First-principles data

crystal, space group, case, method, remark, result, measured
CsCl, "P63/mmc, no. 194", -, MS2, -, calculated lowest direct bandgap 5.080 eV, CsCl (Pm-3m): band gap 8.2 eV
Bi2WO6, "Aea2, no. 41", under uniaxial strain of +0.8% in the [001] direction, PBEsol, -, d_max from W to its first coordination shell 1.866 Å; avg. transverse strain ε_T -0.133 %, -
Ga4P3As, Amm2, +1.5% uniaxial strain along [100], HSE06@PBE, -, calculated lowest direct bandgap 2.006 eV, -
ordered W0.5Mo0.5N, "Pmm2, no. 25", -, LDA, "doubtful: the average over energy may be far from the value at the Fermi level itself, and can even change the other way", density of electronic states g(E) within roughly 0.2 eV on either side of the Fermi level 0.522 states/eV per atom, -
TaAs2, "I4/mmm, no. 139", -, LDA, -, density of electronic states g(E) within roughly 0.2 eV on either side of the Fermi level 0.441 states/eV per atom; average Fermi velocity 8.983 10⁵ m/s, -
MoRe2O9, "P4/mmm, no. 123", (100)-plane biaxial strain: +2%, r²SCAN, doubtful, density of electronic states g(E) within roughly 0.4 eV on either side of the Fermi level 0.177 states/eV per atom, -
SnCuO2, -, "sheet, uniaxially strained by -0.8% along a shortest lattice vector", PBE, -, strain energy per atom 0.417 meV per atom; 2D uniaxial stress σ (positive in tension) -0.455 N/m, -
Hf5InN6, C2/m, -, r²SCAN, -, mean distance between the indium site and the 6 closest atoms 2.270 Å, -